DFT results

elementary step Ru(PF2)(PF3)2* + * → Ru(PF3)2* + PF2* on Ru(0001) | harmonic transition-state theory on rev-vdW-DF2 (remark: this method missed its lab check on barriers) | log10 of the forward rate constant in s⁻¹ (200 °C) 5.0 | log10 of the forward rate constant in s⁻¹ (300 °C) 6.3 | log10 of the forward rate constant in s⁻¹ (400 °C) 7.2 | log10 of the backward rate constant in s⁻¹ (300 °C, per site at unit coverages) 8.2